Calculated properties

Crystal  Case  Theory  Remark  Barrier height measured from the adsorbed state [eV]  ΔE‡ relative to the separated reactants [eV]
amorphous HfO₂ surface with an OH density of 6.7 nm⁻²  reaction O-H* + Si2H6 → O-SiH3* + SiH4, in-plane cell area 1.19 nm²  rev-vdW-DF2//r2SCAN+rVV10  r2SCAN+rVV10 missed its lab check on barriers; one patch of a glass that a learned potential made  0.97  0.47